We ran PW6B95-D3(BJ)//ωB97X-D3(BJ) on the gas-phase oxidative addition Rh(C2H4)2(acac) + SiH4 → RhH(C2H4)2(SiH3)(acac) (acac: acetylacetonate) (remark: the same calculation in ωB97M-V missed its lab check on activation energies) and found that its enthalpic barrier at 298 K from infinitely separated reactants along the singlet reaction path is 27.6 kJ mol⁻¹.

We ran rev-vdW-DF2//r²SCAN+rVV10 on the reaction SiH2Cl* → SiH2* + Cl* (decomposition of an adsorbed fragment; the group's Cl moves to a surface Si atom that is two bonds from its site, and its Si atom bonds to a surface Si atom that is two bonds from its site) at the two atoms of one dimer (Si-SiH2Cl and Si-Cl) on otherwise clean silicon (001)-2×1 surface with one carbon atom just beneath the site (2.36 nm² cell) (remark: not checked against measurements) and found that its energy of reaction to the product, lowest-energy site found is -1.01 eV.

We ran r²SCAN + transition-state theory with r²SCAN vibrations on TiSi2 in Cmcm (0.2 at.% excess Ti) (remark: this method missed its lab check on diffusion in compounds; leaves out a mechanism that could be faster; a lower path may exist) and found that its E_a of Si net-transport diffusivity (not tracer) at 300 °C, ∥ c is 0.34 eV, its log10 D_Si (cm²/s) at 100 °C, ∥ c, net transport, not tracer is -9.3, its log10 D_Si (cm²/s) at 300 °C, ∥ c, net transport, not tracer is -7.5, its log10 D_Si (cm²/s) at 400 °C, ∥ c, net transport, not tracer is -7.1, its pre-exponential factor of the net-transport (non-tracer) diffusion coefficient of Si along the c axis is 3e-05 cm²/s and its ΔV* for Si diffusion ∥ c (net transport, not tracer) is 0.43 atomic volumes.

We ran r2SCAN meta-GGA on an O atom (bonded to 3 In and 1 Ga; 3.12 Å from the defect) at interstitial H (charge -1; as a hydroxyl; nearest metals Zn at 2.6 Å, In at 2.7 Å, In at 2.7 Å, In at 2.7 Å and In at 2.9 Å) in a-InGaZnO₄ obtained at a quenching rate of 270 K ps⁻¹ (remark: such values missed their lab check; a learned potential made the glass; it may ionize in a larger cell; metals trap two of the electrons, and in HSE06 such forms are almost never as stable as charge +1) and found that its ¹⁷O quadrupolar coupling constant C_Q is 2.91 MHz and its quadrupolar asymmetry is 0.82.

We ran scalar-relativistic Hartree-Fock on a neutral C atom interacting with a neutral Rh atom in vacuum (lowest electronic state found, relative to the separate atoms) (remark: not checked against measurements) and found that its interaction potential at an internuclear distance of 0.15 Å is 8898.9 eV, its interaction potential at an internuclear distance of 0.2 Å is 5258.6 eV, its interaction potential at an internuclear distance of 0.25 Å is 3327.7 eV, its interaction potential at an internuclear distance of 0.3 Å is 2180.5 eV, its interaction potential at an internuclear distance of 0.35 Å is 1479.6 eV and its interaction potential at an internuclear distance of 0.4 Å is 1039.7 eV.

We ran PBE0-D3(BJ)/SMD//B3LYP-D4 on Ge–Si bond cleavage in GeHF₂-SiH₃ (a cluster model of SiGe) by F⁻ in aqueous solution (3 further explicit waters, etchant at 1 mol/L, associative path) (remark: this method missed its lab check; no saddle was found, so a constrained structure stands in for it; in ωB97M-V/SMD it lies below a neighboring minimum, so is no barrier from that side) and found that its ΔG of TS1 for Ge-F bond formation at 25 °C with respect to the separate reactants is 36.1 kJ mol⁻¹.

We ran harmonic transition-state theory on rev-vdW-DF2 on the reaction IrF2* + H* → IrF* + HF* on Al/Ir-terminated IrAl(110) (remark: this method missed its lab check on barriers; the surface itself rearranges; a lower path, on which other bonds change too, may exist; only an estimate, as no saddle converged; further bonds break past the saddle) and found that its log10 of the forward rate constant in s⁻¹ at 200 °C, per site at unit coverages is -1.4, its log10 of the forward rate constant in s⁻¹ at 300 °C, per site at unit coverages is 1.1, its log10 of the forward rate constant in s⁻¹ at 400 °C, per site at unit coverages is 2.8 and its log10 of the backward rate constant in site⁻¹ s⁻¹ at 300 °C and unit coverages is 4.9.

We ran r²SCAN+rVV10 on one O2 molecule on free-standing pristine graphene (remark: r2SCAN+rVV10 missed its lab check on the few such cases measured) and found that its physisorption energy (negative if bound) is -0.128 eV.

We ran r²SCAN+rVV10 on rev-vdW-DF2 geometries on an ordered monolayer of the thiol C4H10S (R-SH → RS* + ½ H2, R = butyl) on clean platinum (111) surface (5 molecules per nm², 1 per cell) (remark: not checked against measurements) and found that its grafting energy per molecule from the vapour onto the ungrafted surface (favourable when negative) is -1.88 eV and its work function of the unfunctionalized surface is 5.84 eV.

When gaseous Ru(acac)(cod)⁻ (singlet, anion of: (acetylacetonato)(1,5-cyclooctadiene)ruthenium) is calculated with ωB97X-D3(BJ), the Ru(center)–O(ligand) distance is 2.133 Å, the shortest centre–ligand Ru–C bond distance is 2.053 Å, the maximum Ru–C distance (central atom to ligand) is 2.072 Å, the angle between two Ru–O bonds is 88 degrees and the O-Ru-cod angle is 136 degrees.

When Hf(OMe)4 adsorbed on α-cristobalite SiO2(101) with 4.9 single silanols per nm² (coverage 0.61 per nm², intact) is calculated with rev-vdW-DF2//r²SCAN+rVV10 (remark: the same calculation in r2SCAN+rVV10 missed its lab check; counts from the monomer, though the vapour can be largely dimers), the binding energy to the surface (negative if bound) is -1.35 eV.

When a free-standing (001) film of 6 cation layers cut from polar orthorhombic (Pca21) HfO2 (polar axis c, with 1 HF taken up on each face per 26 Å² cell, faces named by its polarization as cut) is calculated with r²SCAN+rVV10 (remark: not checked against measurements; the film left that phase as it relaxed, and what it became depends on the search), the mean d(M–O_4c) at the P⁻ surface is 2.17 Å, the mean Bader charge on O atoms coordinated to 4 cations on the negatively poled surface is -1.34 e, the mean length of the bonds from OH to its 2 coordinating metal ions at the negative polar termination is 2.16 Å and the mean Bader charge of μ_2-OH on the face at the negative end of the polarization is -0.66 e.

When the gas-phase dissociative ionization e⁻ + GeH2Ph → GeHPh + H⁺ + 2 e⁻ is calculated with CCSD(T)//ωB97X-D3(BJ) (remark: not checked against measurements), the thermochemical reaction threshold ΔE(0 K) is 15.89 eV.

When a ruthenium interstitial in 2H-WSe₂ is calculated with HSE06 hybrid DFT (remark: a lower state may be missing; this method missed its lab check on levels), the ZPL position for electron capture by a center of charge +1 is 0.89 eV, the d_FC (electron capture, initial charge state +1) is 0.11 eV, the mean phonon energy E_ph for capture of an electron by the +1 charge state is 24 meV, the S (Huang–Rhys, lower bound) for e⁻ capture at q = +1 is 4.4, the classical barrier height E_b for radiationless electron capture at defect charge +1 is 1.41 eV and the vertical emission energy for radiative electron capture by the +1 state is 0.78 eV.

When a neutral Sb atom interacting with a neutral Hg atom in vacuum (lowest electronic state found, relative to the separate atoms) is calculated with scalar-relativistic LDA (remark: not checked against measurements), the interaction potential at an internuclear distance of 1.5 Å is 38.01 eV, the interaction potential at an internuclear distance of 1.6 Å is 24.43 eV, the interaction potential at an internuclear distance of 1.8 Å is 9.731 eV, the interaction potential at an internuclear distance of 2 Å is 3.460 eV, the interaction potential at an internuclear distance of 2.2 Å is 0.912 eV and the interaction potential at an internuclear distance of 2.4 Å is 0.027 eV.

We ran DD-PBE0 on HSE06 geometries on Sn on Si's site next to a vacancy of Si in diamond cubic Si in Fd-3m (charge -1, spin 1/2, about C2h symmetry, nucleus: Si with 4 Si at 2.36 to 2.38 Å, 6.69 Å from the atom with the most spin, mean of 2 alike) (remark: sensitive to the k-mesh) and found that its local spin population from Voronoi analysis is -0.004 electrons.

We ran rev-vdW-DF2 on SiHF* on Rh(111) and found that its d_min(Si–Rh), adsorbate Si to surface Rh is 2.32 Å, its r(F–Si) within the adsorbate is 1.63 Å and its r(Si–H) within the adsorbate is 1.50 Å.

When TiO₂ in the anatase structure with Ti-site substitution of 1 Sn per 8 f.u. (stress-free) is calculated with r²SCAN+rVV10 (remark: this method missed its lab check; these methods wrongly put other TiO2 phases below rutile), the energy relative to rutile is 29.7 meV per formula unit.

Experiment gives Ir (fcc, Fm-3m) a work function of 5.27 eV (298 K). When the (331) surface of Ir in Fm-3m (unreconstructed, vicinal to (111)) is calculated with LDA on rescaled PBEsol geometries (remark: not checked against measurements), the electron work function is 5.44 eV.

We ran DFT-LDA on perovskite BaTiO₃ with 7 Ti replaced by Sn in a supercell of 8 formula units (one quasi-random cell, stress-free, space group Pm-3m, pseudocubic axes a ≤ b ≤ c, single domain at 0 K and fixed strain) (remark: not checked against measurements) and found that its relative permittivity ε_r in the c direction from the D–E chord between ±1 MV/cm is 25.0, its ΔP_c at 1 MV/cm is 2.13 μC cm⁻² and its stored energy density at 1 MV/cm along the c axis is 1.06 J/cm³.

We ran HSE06 hybrid DFT on Y on In's site in zinc-blende InAs in F-43m and found that its shortest Y–As bond length, q = 0 is 2.72 Å and its Y dopant offset from the lattice site at q = 0 is 0.15 Å.

When perovskite SrTiO₃ containing 1 Sr vacancy and 2 interstitial H per 8 formula units (lowest arrangement found, stress-free, space group Pm) is calculated with DFT (PBEsol) (remark: not checked against measurements), the calculated band-gap energy is 2.05 eV.

When the gas-phase dissociation ZnMe(OCH2CF3) → Zn(OCH2CF3) + CH3 is calculated with B2GP-PLYP-D3(BJ)//ωB97X-D3(BJ) (remark: not checked against measurements), the BDE at 0 K is 3.16 eV.

We ran r²SCAN-D4//PBE0-D3(BJ) on the gas-phase reaction Sb(NiPr2)3 → SbH(NiPr2)2 + iPrN=CMe2 (remark: not checked against measurements) and found that its ΔrH(298 K) is 56.8 kJ mol⁻¹.

We ran a collision-limit estimate on CCSD(T)//PBE0-D3(BJ) on the gas-phase reaction AuMe3(C2H4) → AuMe3 + C2H4 (remark: not checked against measurements) and found that its log10 of the upper-bound first-order rate constant (s⁻¹) in the high-pressure limit at 200 °C is 11.0 and its log10 of the upper-bound first-order rate constant (s⁻¹) in the high-pressure limit at 300 °C is 12.4.

We ran DFT (PBEsol) on random substitution of aluminum by rhenium in Al₆Re in Cmcm (6.1 per 100 lattice sites, or 7% of the Al sites) (remark: the perfect host distorts too; many defects may have changed form on relaxing) and found that its minimum Re–Re nearest-neighbor distance is 2.44 Å, its shortest Re–Al distance is 2.45 Å and its minimum Al–Al nearest-neighbor distance is 2.47 Å.

When Al at the coincidence boundary between Cu (001) and TiN (001) (one solute atom per 0.83 nm², matched at 13:9 surface cells, rotated by 33.7°, TiN strained by 1.5% and 1.5%) is calculated with r2SCAN meta-GGA (remark: this method missed its lab check; an idealized interface, with no sites tried inside the TiN), the ΔW_sep per solute atom (Rice-Wang), solute on the TiN fracture surface, negative for embrittlement is 1.90 eV and the shift in the work of separation per unit interface area due to segregation, for cleavage leaving the solute on TiN is 0.37 J/m².

We ran DFT-LDA on polar orthorhombic (Pca21) HfO2 with Er on 6.25% of the cation sites and compensating vacancies on 1.56% of the O sites ((111) film at 0% biaxial strain, one quasi-random Hf30Er2O63 cell, single domain, axis 1 the long one and 3 along the polarization as counted from fluorite) (remark: not checked against measurements) and found that its elastic constant C44 is 89 GPa, its elastic constant C55 is 89 GPa and its elastic constant C66 is 128 GPa.

When the transition state of the gas-phase oxidative addition MoCp(CO)(NO) + CH3CH2I → Mo(C2H5)CpI(CO)(NO) (singlet path) is calculated with ωB97X-D3(BJ), the distance between the C and I atoms of the bond being broken is 2.49 Å, the Mayer bond order of the breaking C–I bond is 0.61, the r_Mo–C (forming bond) is 2.79 Å, the Mayer bond index for the forming Mo-C bond is 0.29, the r_Mo–I (forming bond) is 2.79 Å and the Mayer bond index for the forming Mo-I bond is 0.65.

We ran DFT (PBEsol) on SrTiO₃ with the perovskite structure ((111) film clamped to the lattice of BaSnO3, space group Cc, pseudocubic axes a ≤ b ≤ c) (remark: not checked against measurements) and found that its cell length a is 4.004 Å, its unit-cell dimension b is 4.030 Å, its c is 4.030 Å, its cell volume per formula unit is 64.76 Å³, its average cation–anion–cation bond angle between linked octahedra is 165.5 degrees and its maximum deviation from 90° of the angles between lattice vectors is 3.0 degrees.

When the gas-phase reaction SeH(OtBu) → Se + tBuOH is calculated with ωB97M(2)//PBE0-D3(BJ) (remark: not checked against measurements; the products need a change of spin), the single-step enthalpy barrier at 298 K is 163.1 kJ mol⁻¹.

We ran r²SCAN-D4//PBE0-D3(BJ) on the gas-phase reaction BiBr3 + NH3 → BiBr2(NH2) + HBr (remark: not checked against measurements) and found that its ΔrH(298 K) is 103.0 kJ mol⁻¹.